Computed values

Compound, Symmetry, Case, Theory, Remark, Result, measured
Ir, -, +3% biaxial strain in the (110) plane, PBEsol, -, average DOS within approximately ±0.2 eV of the Fermi level 0.989 states/eV per atom; average Fermi velocity 7.335 10⁵ m/s; strain energy 60.37 meV/atom; mean in-plane stress (negative in compression) 21.52 GPa, -
VCrMnGe, F-43m, -2.4% uniaxial strain along [110], r2SCAN, doubtful, average DOS within approximately ±0.2 eV of the Fermi level 0.527 states/eV per atom; average Fermi velocity 2.479 10⁵ m/s; spin polarization ratio near the Fermi energy -99.40 %; largest local magnetic moment (spin contribution) 1.822 Bohr magnetons; strain energy 5.445 meV/atom; uniaxial stress (tension positive) -5.929 GPa, -
VPt3, I4/mmm, on the lattice of VAg3, PBEsol, -, average DOS within approximately ±0.2 eV of the Fermi level 1.037 states/eV per atom; average Fermi velocity 2.771 10⁵ m/s; spin polarization ratio near the Fermi energy 41.11 %; largest local magnetic moment (spin contribution) 0.908 Bohr magnetons; E_MCA/V (easy axis positive) -0.238 MJ/m³; orbital contribution to the magnetic moment of the most magnetic element 0.057 Bohr magnetons, "unstrained VPt3 (phase not stated): ordered moment 1 μB (for V, 1.7 K, atomically ordered)"
Fe4IrMnSi2, P-4m2, -, HSE06, -, average DOS within approximately ±0.2 eV of the Fermi level 0.278 states/eV per atom; spin polarization ratio near the Fermi energy 2.91 %; largest local magnetic moment (spin contribution) 3.055 Bohr magnetons, -
Cs2RhI5, P4/mmm, -, SCAN+rVV10, doubtful, average DOS within approximately ±0.2 eV of the Fermi level 0.978 states/eV per atom, -
CeIrAl4Ga2, P4/mmm, +4.5% shear strain between [110] and [001], PBEsol, -, average DOS within approximately ±0.2 eV of the Fermi level 0.909 states/eV per atom; strain energy 7.644 meV/atom; shearing stress (τ) 3.021 GPa, -
La4PTe2Se, P2/m, on the lattice of La4PTe2S, LAK, -, average DOS within approximately ±0.2 eV of the Fermi level 0.423 states/eV per atom, -
WPt6Zn, P4/mmm, -, r2SCAN, -, average DOS within approximately ±0.2 eV of the Fermi level 0.481 states/eV per atom, -